Calculated properties

## formation of cyclo[CHCHCHCHCHCHCHCH]* and H* from cyclo[CH2CHCHCHCHCHCHCH]* on the Cu(111) facet
optB88-vdW//rev-vdW-DF2 results
remark: the same calculation in rev-vdW-DF2 missed its lab check
reaction barrier measured from the adsorbed reactant: 0.83 eV

## amorphous In-Ga-Zn oxide (In:Ga:Zn = 4:2:3), In atom (bonded to 5 O at 2.06 to 2.19 Å), defect-free, quenched sample 6
LAK on r2SCAN geometries results
remark: such values missed their lab check, which had only other elements; a learned potential made the glass
indium-115 quadrupolar coupling C_Q: 165 MHz

## Al,Ta-codoped polar orthorhombic HfO2 (Pca2₁) with 6.25% Al and 6.25% Ta on the cation sites, (001) layer biaxially strained by -2%, one Hf28Al2Ta2O64 quasirandom cell, no configurational averaging
PBEsol results
remark: not checked against measurements
εr^S (static, mean): 21.4
out-of-plane static relative permittivity of the film, strain-clamped: 22.2
mean electronic dielectric constant: 5.15
static dielectric constant for E ∥ a (long axis), clamped cell: 18.9
low-frequency dielectric constant along [010], clamped cell: 22.9
static relative permittivity εr along the polar c-axis at constant strain: 22.2

## InGaZnO4 in the amorphous phase, Zn atom (with a share of the trapped electrons; neighbours O at 1.94, 2.03 and 2.13 Å; nearest metal Zn at 2.48 Å; 6.02 Å from the defect) at interstitial H (charge -1; as a hydroxyl; nearest metals Zn at 2.3 Å, In at 2.4 Å, Zn at 2.4 Å, Zn at 2.5 Å and Zn at 2.8 Å)
LAK on r2SCAN geometries results
remark: such values missed their lab check; a learned potential made the glass; it may ionize in a larger cell; metals trap two of the electrons, and in HSE06 such forms are almost never as stable as charge +1; includes a lasting rearrangement of the glass
⁶⁷Zn NQCC (C_Q): -21.5 MHz
asymmetry ηQ of the quadrupole coupling tensor: 0.69

## zinc-blende SiGe in F-43m, C on Si's site next to a vacancy of Si, an ordered alloy, charge -1, spin 1/2, about Cs symmetry, nucleus: Si with 4 Ge at 2.40 to 2.45 Å, 4.33 Å from the atom with the most spin, mean of 2 alike
HSE06 results
remark: the ground state is unsure; may be spin-contaminated
integrated spin magnetization in the atom's Voronoi volume: 0.042 electrons
Ns↑ − Ns↓ in the atom's PAW sphere: 0.003 electrons
net p-electron spin within the atom's projector augmented-wave sphere: 0.014 electrons
d-orbital spin population in the atom's PAW sphere: 0.001 electrons

## hydroxylated α-Al2O3(0001) with 15.3 × 10¹⁴ bridging OH cm⁻² and 4.4 × 10¹⁴ adsorbed HF cm⁻², lateral cell area of 1.37 nm²
HSE06//r2SCAN+rVV10 results
remark: a rebuilt layer, which a real surface needn't reach
energy of the highest occupied electronic state in the slab's upper half, with the vacuum level at zero: -7.89 eV
E_CBM − E_vac for the slab's top half: -1.05 eV

## Σ5 (310)[001] symmetric tilt coincidence-site-lattice boundary in CsCl-type RuAl with Ti occupying the Al site, one impurity atom per 0.84 nm²
r2SCAN results
remark: not checked against measurements
Rice-Wang change in work of separation per solute atom, solute at its most stable site on either fracture surface (negative if embrittling): -0.04 eV
ΔW_sep per unit area with the solute on its preferred fracture surface, at the most stable site: -0.01 J/m²
solute segregation energy to the free surface of RuAl, substitutional bulk reference, most favourable site on either fracture surface (negative favours segregation): 0.08 eV

## GeHF⁺ + H + 2e⁻ channel in electron ionization of gaseous GeH2F
PBE0-D3(BJ)//ωB97X-D3(BJ) results
remark: not checked against measurements
thermochemical onset at 0 K: 11.52 eV

## CsCl-type PdCu
RPBE results
cell parameter a: 3.0461 Å
measured: a = 2.995 Å (CsCl type (B2))

## clean Si(001)-2×1, band of the bend of GeH bonded to B, Ge and two Si (2 modes per cell) at the reacting site after the step BH3(g) → BH2* + H* (at the two atoms of one dimer (bare Ge and bare Ge)), 2.4 nm² cell
rev-vdW-DF2 results
remark: not checked against measurements; the product may have lower forms
infrared intensity per cell for polarization perpendicular to the surface: 0.2 km/mol

## CH3NH* dissociation into CH2NH* and H* on the Si-terminated C49-TiSi2(021) surface (a < c < b)
rev-vdW-DF2 results
TS C···H distance (bond cleavage): 1.82 Å
magnitude of the TS imaginary frequency with the slab atoms held fixed: 502 cm⁻¹
net atomic Bader charges summed over the adsorbate in the transition state: -1.25 e
zero-point energy correction to the forward activation energy: -0.19 eV

## InAs (F-43m) at 6.25% Si occupancy of the As site (1.1×10²¹ Si atoms per cm³), ordered doping with neutral centers, lattice parameters constrained to undoped r2SCAN+rVV10 values, excluding spin-orbit coupling
TASK on r2SCAN geometries results
remark: not checked against measurements
hole–dopant scattering potential (rms matrix element × cell volume) for states 0.73 Å⁻¹ apart and 0.26 eV from the band edge: 110 eV Å³

## gas-phase dissociative electron attachment e⁻ + ZnCl2(PMe3) → ZnCl2⁻ + PMe3
B2GP-PLYP-D3(BJ)//ωB97X-D3(BJ) results
remark: not checked against measurements
thermochemical onset at 0 K: 0.02 eV

## isolated HfO2(100) slab of 3 cation layers cleaved from the bulk polar orthorhombic Pmn21 phase, indices defined for lattice constants 3.4, 5.1, 3.8 Å, nothing adsorbed
r2SCAN+rVV10 results
remark: not checked against measurements; it may have no barrier to the lower form; only metastable
surface energy σ (mean of both faces): 2.4 J/m²
ΔE_tot w.r.t. the bulk P21/c phase: 2022.3 meV per cation
relative energy (vs. this slab's lowest-energy structure found): 272 meV per cation
magnitude of the vacuum potential step across the slab: 0.00 eV

## H/Ge(100)-(2×1) with H-Ge-Ge-H dimers, etch step (*Ge)2(*GeH)GeH + H2O(g) + H2O(g) → (*Ge)2(*GeH)Ge(OH) + H2(g) + H2O(g) (H2O replacing H, with a second H2O as the proton's relay), periodic slab with a lateral area of 1.28 nm²
r2SCAN+rVV10 results
remark: not checked against measurements
pre-reaction coadsorption energy of the two molecules (negative values indicate binding): -0.68 eV
E_rxn (non-interacting products minus non-interacting reactants): -0.01 eV
adsorbed product complex energy with respect to the isolated reactants: -0.58 eV
product desorption energy (total for both gas molecules): 0.57 eV

## hydroxylated (0001) slab of hexagonal La2O3 (OH coverage: 10.0 nm⁻²), surface O atom (bonded to 2 La, and to Zr of the adsorbate; level with the adsorbate-free surface's top heavy atom) beside the adsorbed product of the step O-H* + ZrCp(NMe2)3 → O-Zr(C5H5)(NMe2)2* + HNMe2, 0.83 nm⁻² coverage
r2SCAN ΔSCF on r2SCAN+rVV10 geometries results
remark: its lab check passed, but had no case like this; one of several forms of this termination; the surface is metastable, as it has a lower form; the substrate's O line converged slowly; the product may have lower forms; a little less sure, as it converged slowly
ΔBE(O 1s) vs. the substrate peak: 0.62 eV
ΔBE_final(O 1s) vs. substrate peak: 0.16 eV

## an O vacancy in amorphous In-Ga-Zn oxide (In:Ga:Zn = 1:3:2), mean over sites
DD-PBE0 + transition-state theory with r2SCAN prefactors results
remark: a learned potential made the glass; not checked against measurements
log₁₀ Γv (Γv in s⁻¹), minimum-barrier vacancy hop, charge +2, T = 100 °C: 4.1
log₁₀ Γv (Γv in s⁻¹), minimum-barrier vacancy hop, charge +2, T = 250 °C: 6.6
log₁₀ Γv (Γv in s⁻¹), minimum-barrier vacancy hop, charge +2, T = 400 °C: 8.0

## 3C-SiC, Pd interstitial migration, path: the lowest for long-range travel, charge 0
r2SCAN results
remark: not checked against measurements
migration energy ΔEm: 1.83 eV

## solid Ag(C8H23Si3)(C11H20N2) (C8H23Si3 has SMILES CC[Si-]([Si](C)(C)C)[Si](C)(C)C, C11H20N2 has SMILES CC(C)(C)n1[c-][n+](C(C)(C)C)cc1), molecular crystal, space group P-1, 2 formula units per primitive cell
rev-vdW-DF2 results
remark: this method missed its lab check on differences between like compounds; this functional's sublimation energies depend on the pseudopotentials
static energy of sublimation ΔE_sub, phonons and molecular vibrations excluded: 157.2 kJ mol⁻¹
enthalpy of sublimation at 298 K: 153.4 kJ mol⁻¹
E_coh (relative to isolated molecules at the in-crystal geometry): 163.1 kJ mol⁻¹
molecular relaxation energy (gas-phase minimum minus isolated molecule at its crystal geometry): -5.9 kJ mol⁻¹

## Al at the Σ3 symmetric tilt boundary with (111) boundary plane and [1-10] tilt axis in fcc Rh, one impurity atom per 0.75 nm²
PBEsol results
remark: the same calculation in r2SCAN missed its lab check
solute segregation energy to the lowest-energy site from a substitutional site in bulk Rh (negative if bound): -0.08 eV

## surface decomposition of TiCl2* to TiCl* + Cl* on the Al termination of Al3Ti(110)
r2SCAN+rVV10//rev-vdW-DF2 results
remark: the same calculation in rev-vdW-DF2 missed its lab check
reaction barrier measured from the adsorbed reactant: 0.79 eV

## molybdenum–hafnium neutral-atom pair in isolation, different orbitals for different spins, lowest state found
scalar-relativistic ωB97M-V results
remark: unlike r2SCAN's
Nα − Nβ at R = 1.6 Å: 0.00

## CoBr⁻ formation from gaseous CoBr(CO) by electron-induced dipolar dissociation with loss of CO⁺
B2GP-PLYP-D3(BJ)//ωB97X-D3(BJ) results
remark: not checked against measurements; a ground state's spin is unsure
thermochemical onset at 0 K: 14.93 eV

## the gas-phase dissociative ionization e⁻ + CF3CHFCHF2 → CHF2CHCF3 + F⁺ + 2 e⁻, parent molecule: 1,1,1,2,3,3-hexafluoropropane
PBE0-D3(BJ)//ωB97X-D3(BJ) results
thermochemical onset at 0 K: 21.95 eV